First-principles data

crystal  case  functional  remark  result
amorphous In-Ga oxide (In:Ga = 1:5)  Ga atom (bonded to 5 O at 1.88 to 2.00 Å) (the lower in coupling of 2 such), defect-free, quenched sample 4  r2SCAN  such values missed their lab check; a learned potential made the glass  nuclear quadrupole coupling constant C_Q of ⁷¹Ga -23.9 MHz; quadrupolar asymmetry 0.50
amorphous GaZnO_x (Ga/Zn = 2/1)  Ga atom (bonded to 4 O; 3.94 Å from the defect) at an O vacancy (charge 0; the missing O was bonded to 2 Ga and 1 Zn; nearest metals Ga at 1.4 Å, Ga at 1.7 Å, Zn at 2.1 Å, Ga at 3.5 Å and Ga at 3.8 Å)  r2SCAN  such values missed their lab check; a learned potential made the glass  nuclear quadrupole coupling constant C_Q of ⁷¹Ga 24.6 MHz; quadrupolar asymmetry 0.74
amorphous GaZnO_x (Ga/Zn = 5/1)  Ga atom (bonded to 5 O at 1.88 to 1.99 Å), defect-free, melt-quenched sample 6  HSE06 on r²SCAN geometries  such values missed their lab check; a learned potential made the glass  nuclear quadrupole coupling constant C_Q of ⁷¹Ga 15.3 MHz
amorphous phase of In-Ga-Zn-O with 1:4:1 cation stoichiometry  Ga atom (bonded to 4 O; 3.61 Å from the defect) at an O vacancy (charge 0; the missing O was bonded to 1 In and 3 Ga; nearest metals Ga at 1.5 Å, Ga at 2.0 Å, Ga at 2.4 Å, In at 2.5 Å and Ga at 3.2 Å)  r2SCAN  such values missed their lab check; a learned potential made the glass  nuclear quadrupole coupling constant C_Q of ⁷¹Ga 27.9 MHz; quadrupolar asymmetry 0.32